Computed values

| Crystal | System | Theory | Zero-point vibrational energy [eV] | Smallest harmonic wavenumber [cm-1] | Highest harmonic frequency [cm-1] |
|---|---|---|---|---|---|
| gaseous Fe(CO)3 | name: tricarbonyliron | ωB97X-D3(BJ) | 0.638 | 64 | 2187 |
| gaseous AlCl2(OSiH3) | name: dichloro(siloxo)aluminium | ωB97X-D3(BJ) | 0.915 | 27 | 2258 |